DFT results

Calculations on InSc₂Al₄N₇ (R3m, No. 160) (+1% equibiaxial strain in (0001)) with DFT-PBEsol yield a harmonic average of the effective mass of holes over crystal directions of 0.721 mₑ, a strain-induced change in total energy of 2.510 meV per atom and an average in-plane stress (tensile positive) of 3.404 GPa.
With r²SCAN+rVV10, we obtain for ScSb₃Se₄Te₂ (Cm, No. 8) (uniaxial [010] strain of -2%) a harmonic average of the effective mass of holes over crystal directions of 0.595 mₑ.
Calculations on Mg₈SeTe₇ (Fmm2, No. 42) (+0.75% equibiaxial strain in (100)) with DFT-PBEsol yield a harmonic average of the effective mass of holes over crystal directions of 0.710 mₑ, a strain-induced change in total energy of 0.642 meV per atom and an average in-plane stress (tensile positive) of 0.440 GPa.
With mBJ, we obtain for Sr₂HfPtO₆ (Fm3̄m, No. 225) (remark: doubtful) a harmonic average of the effective mass of holes over crystal directions of 1.954 mₑ.
With MGGAC, we obtain for SrCa5Se6 (C2/m) a harmonic average of the effective mass of holes over crystal directions of 0.497 mₑ.
With r²SCAN+rVV10, we obtain for GaI₂ (gallium diiodide) (Cm, No. 8) a harmonic average of the effective mass of holes over crystal directions of 1.023 mₑ.
With DFT-PBEsol, we obtain for Mg2Sn2P3Sb (C2) a harmonic average of the effective mass of holes over crystal directions of 0.190 mₑ.
Calculations on CdI2-type silicon disulfide (P3̄m1, No. 164) (under 2 GPa) with DFT-r2SCAN (remark: doubtful) yield a harmonic average of the effective mass of holes over crystal directions of 0.615 mₑ.
Calculations on CsAs₄N₃O₆ (P6/mmm, No. 191) with SOGGA yield a harmonic average of the effective mass of holes over crystal directions of 2.237 mₑ and a median ħω of optical transitions of 7.209 eV.
Calculations on Sr₂CaHf₃O₉ (Pm, No. 6) with DFT-r2SCAN (remark: doubtful) yield a harmonic average of the effective mass of holes over crystal directions of 1.023 mₑ.
With DFT-PBEsol, we obtain for PbZrF₆ (lead hexafluorozirconate) (Cmme, No. 67) (remark: doubtful) a harmonic average of the effective mass of holes over crystal directions of 0.888 mₑ.
With DFT-PBEsol, we obtain for CuGaTi₂O₆ (R3, No. 146) (-1.2% equibiaxial strain in (101̄0)) (remark: doubtful) a harmonic average of the effective mass of holes over crystal directions of 3.939 mₑ.
Calculations on C₈H₄N₂S₂ (P2₁/c, No. 14) (under 2 GPa) with DFT (LDA) yield a harmonic average of the effective mass of holes over crystal directions of 2.076 mₑ.
Calculations on Zn₂Sc₃AlO₈ (R3̄m, No. 166) with DFT-PBEsol yield a harmonic average of the effective mass of holes over crystal directions of 0.973 mₑ.
Calculations on SrLu2HfO6 (R-3) (-1% biaxial strain in the (0001) plane) with DFT-PBEsol yield a harmonic average of the effective mass of holes over crystal directions of 3.068 mₑ, a strain-induced change in total energy of 3.120 meV per atom and an average in-plane stress (tensile positive) of -3.179 GPa.
With r²SCAN+D3(BJ), we obtain for alpha-arsenic telluride (+3% strain along the [001] axis, no transverse cell relaxation) (remark: doubtful) a harmonic average of the effective mass of holes over crystal directions of 0.494 mₑ. Experiment gives unstrained As2Te3 (C2/m) a hole mass of 0.5 m_e.